DFT results

PBE+D3(BJ) predicts that MgZn3Si4O12 (space group C2) (remark: doubtful: it includes the strain energy of another functional's geometry) has an energy of mixing from ZnSiO3 and MgSiO3 in the Ibam structure of -3.191 meV/atom.